Simulation summary

Compound	Space group	Functional	Onset of direct absorption at 1 per μm [eV]	Calculated onset above band gap [eV]	Onset of direct absorption at 10 per μm [eV]	Direct absorption at 589 nm [per μm]	Efficiency of an ideal solar cell 0.5 μm thick by direct absorption [%]
Sr<sub>2</sub>Bi<sub>3</sub>V<sub>3</sub>O<sub>14</sub> (strontium bismuth vanadium oxide)	P-1	r2SCAN shifted to the HSE06 gap	4.30	0.13	4.49	0.00	0.0